First-principles data

We ran r2SCAN+U on MnOF (Pm, No. 6) and found that its unscreened plasma frequency is 1.07 eV, its vF,rms is 2.89 ×10⁵ m/s, its resistivity–mean free path product (ρλ) is 127 ×10⁻¹⁶ Ω m², its minimum unscreened plasma frequency is 0.05 eV, its ħω_p (max) is 1.82 eV and its resistivity scaling figure of merit ρλ for the best axis is 43.6 ×10⁻¹⁶ Ω m². When Li₂CuF₅ (C2/c, No. 15) is calculated with r2SCAN meta-GGA, the net magnetic moment μ is 0.00 Bohr magnetons per atom. We ran r2SCAN meta-GGA on CsSc₅S₈ (C2/m, No. 12) and found that its effective mass of holes at 4° to the a-axis is 0.43 mₑ, its effective mass of holes in the b direction is 0.75 mₑ and its effective hole mass along a direction tilted 4° from the normal to the a–b plane is 6.1 mₑ. When the 121Sb Mössbauer spectrum of Hf₅ZnSb₃ (P6₃/mcm, No. 193) is calculated with r2SCAN meta-GGA, the δIS (Sb, rel. to InSb) is 2.18 mm/s, the quadrupole coupling eQV_zz at the Sb site is 1.71 mm/s, the Vzz(Sb) is -3.90 ×10²¹ V/m² and the η of the EFG at Sb is 0.57.